Computed values

When AsNO in Cc, #9 is calculated with DFT-PBEsol, the bulk modulus B is 39 GPa.

We ran PET-MAD-S 1.6 (machine-learned potential) on K6Na6BiP3 in Cm, #8 and found that its bulk modulus B is 18 GPa.

We ran PET-OMat-S (machine-learned potential) on Ge7Si4C3 in R3m, #160 and found that its bulk modulus B is 89 GPa.

We ran DFT-PBEsol on Hf4Pt3Co in Pm and found that its bulk modulus B is 186 GPa.

When Ti3MoCo2 in P-3m1, #164 is calculated with PET-OMat-S (machine-learned potential), the bulk modulus B is 170 GPa.

We ran DFT-HSE06 on In3NiAl3Ge2 in P-62m and found that its bulk modulus B is 75 GPa.

When CoHfF6 in R-3, #148 is calculated with PET-OMat-S (machine-learned potential), the bulk modulus B is 34 GPa.

When CoRh in Pnma, #62 is calculated with MACE-MPA-0 (machine-learned potential), the bulk modulus B is 223 GPa.

When Co3Ni in P4/mmm, #123 is calculated with DFT (LDA), the bulk modulus B is 268 GPa.

When MgSn2PbTe4 in P2/m (on the lattice of MgSn2CdTe4) is calculated with BEEF-vdW, the bulk modulus B is 48 GPa.

We ran MACE-MPA-0 (machine-learned potential) on Nb7Ge in I4/mmm, #139 and found that its bulk modulus B is 181 GPa.

We ran MACE-MPA-0 (machine-learned potential) on 2H-SiC in P63mc and found that its bulk modulus B is 218 GPa. Experiment gives SiC (phase not stated) a bulk modulus of 213 GPa (ceramic).